First-principles data

Compound	Symmetry	Case	Method	Remark	E_surf [J m⁻²]	observed
Ga3AlP3As	Cm	(010) surface, 5.9 Å film	DFT (PBE)	-	0.8	-
Sc2Pt3Si2 (scandium platinum silicide)	Pbam	(010) surface, thickness t = 4.3 Å	DFT (PBEsol)	-	2.0	-
intermetallic TiAl4	Immm	(001) surface, thickness t = 14.0 Å	EAM (force field)	-	1.0	-
AlBN2	Pmc21	(010) surface, thickness t = 20.1 Å	MACE-MPA-0 (machine-learned potential)	-	2.3	-
HfTiN (hafnium titanium nitride)	Cmmm	(010) surface, thickness t = 7.5 Å	MACE-MPA-0 (machine-learned potential)	-	2.3	-
B11 ZrAg	P4/nmm	(110) surface, 4.9 Å film	DFT-LDA	doubtful: it includes the strain energy of another functional's geometry	1.7	-
alpha-Sr2VO4	I4/mmm	(001) surface, 12.6 Å film	r2SCAN meta-GGA	-	0.7	-
sphalerite ZnTe	-	(110) surface, thickness t = 19.7 Å	DFT (PBEsol)	doubtful: it includes the strain energy of another functional's geometry	0.3	surface energy 0.56 J/m² ((110) face, fracture energy, fracture experiments)
CsCNS	Pnma	(100) surface, thickness t = 11.9 Å	SevenNet-0 (machine-learned potential)	-	0.1	-
cubic GaP	-	(110) surface, thickness t = 9.7 Å	DFT (PBEsol)	-	0.9	surface energy 1.9 J/m² (zinc-blende, (110) face)
GeSiO4	Cmmm	(010) surface, thickness t = 6.1 Å	PET-MAD-S 1.6 (machine-learned potential)	-	1.0	-
Ga3AlN3P	Cm	(010) surface, thickness t = 8.3 Å	rev-vdW-DF2	doubtful: it includes the strain energy of another functional's geometry	1.0	-